Computed values

Crystal & Space group & System & Method & Remark & Result \\
\hline
beta-Si₃N₄ & - & carbon interstitial defect (Cᵢ), charge -2 & r2SCAN + T-matrix & not checked against measurements; the defect's scattering is probably a little low; a charged defect's resonance can depend on the cell's size; this method makes the pure crystal's conductivity far too high & lowest phonon resonance frequency (sharp or broad resonance) in the scattering phase shifts 5.2 THz \\
surface reaction CH₂CHCH₂* ⟶ CH₂CHCH* + H* over Si-terminated MnP-type RhSi (011) (b < a < c) bearing 10.1 Si per nm² of precoverage & - & 1.58 nm² cell & harmonic transition-state theory on RPBE//rev-vdW-DF2 & the surface itself rearranges; an adsorbed state may be short-lived; the search may have missed a lower arrangement of the layer & log10 of the rate constant of the forward reaction in s⁻¹ at 200 °C -4.2; log10 of the rate constant of the forward reaction in s⁻¹ at 300 °C -1.1; log10 of the rate constant of the forward reaction in s⁻¹ at 400 °C 1.1 \\
4H-SiC slab with a bare (112̄0) face & - & Cl atom (bonded to Si of the surface) of reacted BCl3 (split into BCl2 (on C and Si) and Cl (on Si)), coverage 0.93 per nm² & PBEsol ΔSCF on r2SCAN+rVV10 geometries & its lab check passed, but had no case like this; other products may be lower & Cl 2p3/2 core ionization energy (relative to the vacuum level of the surface with no adsorbate, calibrated using one experimental peak) 204.21 eV \\
Al(C2H5)(hfac) adsorbed on Al/Cu-terminated η2-CuAl(001) (axes b < c < a) & - & hfac: hexafluoroacetylacetonate & r2SCAN+rVV10//rev-vdW-DF2 & the same calculation in rev-vdW-DF2 missed its lab check & formation energy (reference states: Al(s), CH₄(g), H₂O(g), HF(g), H₂(g)) 7.15 eV \\
clean monoclinic ZrO₂(1̄11) surface & - & F atom (bonded to Si, and to Zr of the surface; F-Si 1.80 Å, F-surface Zr 2.22 Å) of intact adsorbed SiF4, coverage 0.75 per nm² & HSE06 ΔSCF on r2SCAN+rVV10 geometries & not checked against measurements; at best metastable, as a reacted form is lower & F 1s BE shift (reference: F attached to Si in SiF₄ vapor) -4.04 eV \\
surface step MoO₂Br₂* + Si* → MoO₂Br* + SiBr* on the Mo/Si-terminated (110) surface of tetragonal MoSi₂ & - & - & optB88-vdW//rev-vdW-DF2 & this method puts whole depositions too far uphill & reaction energy relative to isolated adsorbed species, without coadsorbate interactions 0.51 eV \\
cubic In₂O₃ & - & magnesium–fluorine defect pair (Mg_{In}–Fᵢ), charge -1, spin 1/2, on the In site with 6 O at a mean 2.18 Å, about C1 symmetry, nucleus: In with 6 O at 2.12 to 2.25 Å, 3.52 Å from the atom with the most spin & PBEsol on HSE06 geometries & a lower, rearranged state exists & ¹¹⁵In nuclear quadrupole coupling constant 119 MHz; atomic spin population (Voronoi partitioning) -0.001 electrons \\
reaction Rh(CH2CHCHCH2)(Cp)* → Rh(Cp)* + CH2CHCHCH2* on Rh(111) precovered with 10.2 O per nm² & - & 1.57 nm² cell & rev-vdW-DF2 & this method missed its lab check on clean surfaces' barriers; an adsorbate's ring lies on the surface, and has nearly left its metal; DFT didn't follow the whole path & forward barrier E_a,fwd, referenced to the adsorbed reactant 1.12 eV \\
cubic Cu₂O & Pn3̄m, no. 224 & hydrogen interstitial defect (Hᵢ), net spin 0 μB at charge +1 and 1 μB at charge 0, in a metastable form at charge +1 & HISS & such values missed their lab check & E_rel (q = +1, from the q = 0 geometry) 0.14 eV; Huang–Rhys factor on the q = +1 potential energy surface, starting from the q = 0 structure 5.2; effective phonon frequency ħΩ for charge state +1 in the +1/0 configuration coordinate diagram 22 meV; E_rel (q = 0, from the q = +1 geometry) 0.17 eV; Huang–Rhys factor on the q = 0 potential energy surface, starting from the q = +1 structure 6.3; effective phonon frequency ħΩ for charge state 0 in the +1/0 configuration coordinate diagram 23 meV \\
aqueous hydrolysis of the germanium model compound Ge(GeH₃)(OH)₂-GeH₃ at the Ge-Ge bond & - & no further explicit waters, etchant at 1 mol/L, an alternative to the lowest path found, direct path with no adduct & ωB97M-V/C-PCM//B3LYP-D4 & this method missed its lab check; ωB97M-V's barriers for Ge and SiGe are far above those from measured etch rates & Gibbs free energy of activation ΔG‡ at 25 °C for the greatest climb from the reactants or any previously reached minimum 179.8 kJ/mol \\
O(2×2)/Ru(0001) surface with hcp-site O at 1/4 ML coverage & - & C atom (in C6H5S; bonded to H and 2 C, and to Ru of the surface; C-C 1.41 to 1.44 Å, C-surface Ru 2.36 Å) of reacted PhSH (split into C6H5S (on O and Ru) and H (on Ru)), coverage 0.99 per nm² & PBEsol ΔSCF on r2SCAN+rVV10 geometries & not checked against measurements; other products may be lower & core-level C 1s binding-energy shift (relative to C bonded to H and 2 C in gaseous PhSH, C-C 1.39 to 1.40 Å, after adding the adsorbate-free surface's work function) -0.59 eV \\
system of one Br atom and a single unsupported 1H-WSe₂ sheet without defects & - & - & rev-vdW-DF2 on r2SCAN+rVV10 geometries & r2SCAN+rVV10 missed the one such barrier measured; bonds of the sheet break open; new bonds form within the sheet; partly strain, at r2SCAN+rVV10's lattice constant & energy at the permeation saddle point (free-atom limit taken as zero) 6.56 eV; relative energy at the transition state for passing through the sheet (reference ½ Br₂) 7.79 eV \\
reaction MoCp2Cl2(g) + 10/3 N2O(g) → Mo(s) + 4/3 CpH(g) + 10/3 CO(g) + 10/3 N2(g) + 2 HCl(g) & - & - & ωB97M-V with measured sublimation enthalpies & this method missed its lab check & heat of reaction at 298 K (ΔH) -7.18 eV \\
hexagonal Os & P6₃/mmc, no. 194 & freestanding 0.65 nm (0001) film, 3 atomic layers, with 7.7 Cl atoms/nm² adsorbed in an ordered layer on the top face, 300 K, current along [11-20] & r2SCAN & not checked against measurements; the adsorbed atoms are so close that they probably repel and overlap & ballistic conductance per unit width G/W 9.25 G₀/nm; area-normalized ballistic conductance 1.11 ×10¹⁵ S/m²; Sharvin conductance per unit area relative to the bulk value 0.942; conductivity ratio σ/σ_bulk assuming equal, constant relaxation times 0.756; G_bal/G_bal,clean along the same crystal direction 0.749 \\
bare Co(0001) & - & surface Co atom (bonded to 9 Co, and to N of the adsorbate; 0.2 Å above the adsorbate-free surface's top heavy atom; one of 3 alike) beside adsorbed atomic N, coverage 1.19 per nm² & PBEsol ΔSCF on r2SCAN+rVV10 geometries & its calibration, in a metal, may not carry over; about the mean of a spin-split line & Co 2p3/2 binding energy (referenced to the Fermi level, calibrated to one measured line) 778.38 eV \\
cleavage of CH₂CH* into C₂H₂* and H* on the Al/Cu-terminated (101) surface of θ-phase CuAl₂ & - & - & rev-vdW-DF2 & - & C–H distance in the transition state, breaking bond 1.59 angstrom; absolute value of the transition-state imaginary frequency, frozen slab 1120 cm^-1; Bader charge on the adsorbate in the transition state (net) -1.51 e; change in forward activation energy on including zero-point energy -0.19 eV \\
wurtzite AlN with 25% Sr and 25% Sn on the cation sublattice & - & stress-free, one quasi-random Al24Sr12Sn12N48 cell, uniform polarization reversal through the layered hexagonal structure & LDA & not checked against measurements & polarization reversal barrier 239.2 meV per formula unit; energy of the polarization-reversed state with respect to the starting state, for a fixed dopant arrangement -8.1 meV per formula unit \\
amorphous Ga-Zn oxide (Ga:Zn = 2:1) & - & Ga atom (bonded to 5 O at 1.89 to 1.96 Å), defect-free, quenched sample 6 & r2SCAN with semicore states & such values missed their lab check; a learned potential made the glass & C_Q(⁷¹Ga) -8.5 MHz \\
silicon vacancy close to the Si(001)/Al₂O₃ interface & - & 8.6 Å into the Si from interface 2, the lower (001) face of Si against Al2O3, at a site bonded to 4 Si & HSE06 & one site in one model; one charge is only metastable; a nearby site is lower; a lower state of another sort isn't counted; not converged with the cell's size; this method missed its lab check & E_t − E_v (-2/-3), Si 1.35 eV; separation of the Si conduction-band bottom from the -2/-3 charge-state transition level, E_CBM − ε -0.22 eV; thermodynamic transition level ε(-2/-3) relative to the valence band maximum of amorphous Al₂O₃ 4.75 eV; E_C − E_t (-2/-3, a-Al₂O₃) 0.69 eV \\
a-Ga-Zn-O (cation ratio Ga:Zn = 1:5) & - & H on metal at an O vacancy holding one H (charge +1) & r2SCAN & such values missed their lab check, which had only other elements; a learned potential made the glass; some sites include a lasting rearrangement of the glass & ²H NQCC magnitude abs(C_Q), averaged over the 4 sites where it is bonded to 3 Zn 0.044 MHz \\
monoclinic HfO₂ & - & barium–tungsten defect pair (BaHf–WHf), charge -1, spin 1/2, about C1 symmetry, nucleus: Hf with 7 O at 2.06 to 2.23 Å, 3.85 Å from the atom with the most spin & r2SCAN on HSE06 geometries & hardly checked against measurements for such a metal; the isotropic part lacks core polarization & isotropic component of the ¹⁷⁷Hf hyperfine tensor 18.3 MHz; ¹⁷⁷Hf anisotropic hyperfine parameter b (A∥ = a + 2b) 1.03 MHz \\
amorphous multicomponent oxide with In, Ga and Zn cations in a mole ratio of 3:2:1 & - & O atom (bonded to 3 In and 1 Ga; 3.55 Å from the defect) at an O vacancy with two H 2.1 and 4.1 Å away (charge +2; as one H on metal and a hydroxyl; the missing O was bonded to 1 In and 2 Ga; the metals nearest to the vacant site are Ga at 2.4 Å, In at 2.5 Å, Ga at 2.6 Å, In at 3.2 Å and In at 3.3 Å) & r2SCAN & not checked against measurements; a learned potential made the glass; without the cell's charged background, about 0.2 eV higher per unit of positive charge; with the core hole its sign may differ & O 1s binding energy shift without final-state effects, relative to the O average in the defect-free film 0.53 eV; initial-state O 1s core-level binding energy shift relative to the same atom in the defect-free structure 0.17 eV \\
amorphous-phase GeO₂ & - & one H2O molecule, at one cell's lowest site, centred 2.5 Å from the nearest atom of the undisturbed glass, closest contact H to O 2.04 Å & PBE0-D3(BJ) on r2SCAN+rVV10 geometries & not checked against measurements; a learned potential made the glass & insertion energy (from the gas phase, negative when bound) -1.14 eV \\
cubic CoAl & Pm3̄m, no. 221 & in tension along [100], other stresses relaxed & r2SCAN & run without spin, though a magnetic state lies lower at the highest stress & spacing of the Co-Co neighbours stretched most by the load at 12.5% strain in tension 3.172 angstrom; spacing of the Co-Co neighbours stretched most by the load at 15% strain in tension 3.243 angstrom; spacing of the Co-Co neighbours stretched most by the load at 17.5% strain in tension 3.313 angstrom; spacing of the Co-Co neighbours stretched most by the load at 20% strain in tension 3.384 angstrom; spacing of the Co-Co neighbours stretched most by the load at 22.5% strain in tension 3.454 angstrom; spacing of the Co-Co neighbours stretched most by the load at 25% strain in tension 3.525 angstrom \\